DFT results

An atomically thin sheet of W3Se5S was studied in HSE06 hybrid DFT (remark: doubtful: it includes the strain energy of another functional's geometry), where its alloy formation energy referenced to the corresponding WS2 and WSe2 sheets equals 0.582 meV per atom.